DFT results

We ran transition-state theory on HSE06-D3(BJ)//r2SCAN+rVV10 with a ωB97M-V cluster correction on the etch step (*O)3Si(OH) + HF(g) + H2O(g) → (*O)2SiF(OH) + *OH + H2O(g) (HF breaking the Si-O back bond, with H2O as the proton's relay) on a-SiO₂ with a free-OH surface coverage of 1.4 groups/nm² (at the Si that starts bonded to O at 1.62, O at 1.63, O at 1.65 and O at 1.66 Å, whose 1.66 Å bond breaks, 1.45 nm² cell) (remark: r2SCAN+rVV10 missed its lab check on barriers; one patch of a glass that a learned potential made; one site of one small amorphous model; the surface is metastable, as it has a lower form) and found that its log₁₀ of the surface reaction rate constant k (s⁻¹) from the adsorbed state at 25 °C is 0.9, its log₁₀ of the surface reaction rate constant k (s⁻¹) from the adsorbed state at 250 °C is 5.6 and its log₁₀ of the surface reaction rate constant k (s⁻¹) from the adsorbed state at 600 °C is 8.0.